Calculated properties

Q: What does SevenNet-l3i5 (machine-learned potential) give for Co$_2$PtNi$_8$ [C2/m, no. 12] (remark: without LO-TO splitting)?
A: The top zone-centre optical mode is 279 cm^-1.

Q: What does DFT (PBEsol) give for Mg2Sc6O [Fm-3m] (remark: without LO-TO splitting)?
A: The top zone-centre optical mode is 380 cm^-1.

Task: estimate the DFT (PBEsol) result for Pd5Au [Cmmm] (remark: without LO-TO splitting).
Answer: top zone-centre optical mode 215 cm^-1

Q: What does PET-OMat-S (machine-learned potential) give for RuCo2Al [Fm-3m] (remark: without LO-TO splitting)?
A: The top zone-centre optical mode is 306 cm^-1.

Task: estimate the PET-OMat-S (machine-learned potential) result for AgCu$_3$In [P$\bar{1}$, no. 2] (remark: without LO-TO splitting).
Answer: top zone-centre optical mode 263 cm^-1

Task: estimate the SevenNet-l3i5 (machine-learned potential) result for SrMnNiAs2 [I-4m2] (remark: without LO-TO splitting).
Answer: top zone-centre optical mode 205 cm^-1

Task: estimate the DFT (PBEsol) result for Au$_2$Ag$_3$ [C2/m, no. 12] (remark: without LO-TO splitting).
Answer: top zone-centre optical mode 159 cm^-1

Task: estimate the MACE-MPA-0 (machine-learned potential) result for CsLiI2 [P4/nmm] (remark: without LO-TO splitting).
Answer: top zone-centre optical mode 300 cm^-1

Task: estimate the DFT (PBEsol) result for Sc$_4$RuCu$_2$Ga [R$\bar{3}$m, no. 166] (remark: without LO-TO splitting).
Answer: top zone-centre optical mode 254 cm^-1

Task: estimate the r2SCAN meta-GGA result for Fe$_5$Pt$_2$Pd$_2$Ni [P4mm, no. 99] (remark: without LO-TO splitting).
Answer: top zone-centre optical mode 265 cm^-1

Q: What does PET-MAD-S 1.6 (machine-learned potential) give for Hf6N5 [C2/m] (remark: without LO-TO splitting)?
A: The top zone-centre optical mode is 541 cm^-1.

Task: estimate the DFT (PBEsol) result for Ti2Ta2NbRu5 [P4/mmm] (remark: without LO-TO splitting).
Answer: top zone-centre optical mode 335 cm^-1

Task: estimate the SevenNet-l3i5 (machine-learned potential) result for SrAu$_2$Cu [R$\bar{3}$m, no. 166] (remark: without LO-TO splitting).
Answer: top zone-centre optical mode 157 cm^-1

Q: What does PET-MAD-S 1.6 (machine-learned potential) give for FrNa2Bi [Pmmn] (remark: without LO-TO splitting)?
A: The top zone-centre optical mode is 177 cm^-1.

Q: What does SevenNet-0 (machine-learned potential) give for MgY$_2$GeO$_6$ [R$\bar{3}$, no. 148] (remark: without LO-TO splitting)?
A: The top zone-centre optical mode is 669 cm^-1.

Q: What does PET-OMat-S (machine-learned potential) give for MgScIrNi [F$\bar{4}$3m, no. 216] (remark: without LO-TO splitting)?
A: The top zone-centre optical mode is 304 cm^-1.